Calculated properties

Q: What does DFT-r2SCAN give for monoclinic lithium silver oxide LiAg₃O₄ (space group P2/m, monoclinic)?
A: The calculated band-gap energy is 0.00 eV.

Q: What does DFT-HSE06 give for Sc4Zr3O12 (space group R-3)?
A: The calculated minimum direct energy gap is 5.51 eV, the ρ is 4.86 g/cm³ and the energy relative to the most stable decomposition products is 21 meV per atom.

Q: What does DFT-HSE06 give for triclinic Ga₂₃SbB₈N₃₂ (space group P1, triclinic)?
A: The calculated band-gap energy is 3.00 eV.

Q: What does DFT-r2SCAN give for the (113) face of orthorhombic Y₃Pd₅ intermetallic (space group Cmcm, orthorhombic)?
A: The workfunction is 3.51 eV.